First-principles data

HSE06 ΔSCF on r2SCAN+rVV10 geometries gives a surface O atom (bonded to 3 Hf, and to N of the adsorbate; 1.2 Å below the adsorbate-free surface's top heavy atom) beside intact adsorbed NH on hydroxylated (1̄11) face of monoclinic-phase HfO₂ bearing 2.3 terminal and 2.3 bridging OH groups per square nanometer (coverage = 0.76/nm2) (remark: its lab check passed, but had no case like this) a core-level O 1s binding energy (from the vacuum level of the adsorbate-free surface, calibrated to one measured line) of 537.14 eV and a core-level O 1s binding-energy shift (relative to the substrate's own line) of 1.95 eV.
PBEsol ΔSCF on r2SCAN+rVV10 geometries gives an O atom (in C5H7O2; bonded to C, and to 2 Y of the surface) of reacted acetylacetone (enol) (split into C5H7O2 (on Y) and H (on O)) on fluorinated bixbyite Y₂O₃(111) with a bridging fluorine density of 3.1 × 10¹⁴ cm⁻² (coverage = 0.52/nm2) (remark: its lab check passed, but had no case like this; other products may be lower) a core-level O 1s binding energy (from the vacuum level of the adsorbate-free surface, calibrated to one measured line) of 536.57 eV and a core-level O 1s binding-energy shift (relative to the substrate's own line) of 2.35 eV.
PBEsol ΔSCF on r2SCAN+rVV10 geometries predicts that an O atom (bonded to C; one of 3 alike) of intact adsorbed dicobalt hexacarbonyl tert-butylacetylene on bare α-Al2O3(0001) (coverage 0.73 per nm²) (remark: its lab check passed, but had no case like this; a bond of the surface opens; less sure, as electrons probably drifted into a level that the hole pulls down) has a core-level O 1s binding energy (from the vacuum level of the adsorbate-free surface, calibrated to one measured line) of 539.38 eV and a core-level O 1s binding-energy shift (relative to the substrate's own line) of 3.92 eV.
PBEsol ΔSCF on r2SCAN+rVV10 geometries predicts that an O atom (bonded to C, and to Ti of the surface) of intact adsorbed acetylacetone (enol) on fluorinated anatase TiO₂(101) surface holding 5.2 bridging and 5.2 terminal F per nm² (coverage = 0.86/nm2) (remark: its lab check passed, but had no case like this; a bond of the surface opens) has a core-level O 1s binding energy (from the vacuum level of the adsorbate-free surface, calibrated to one measured line) of 538.51 eV and a core-level O 1s binding-energy shift (relative to the substrate's own line) of 1.25 eV.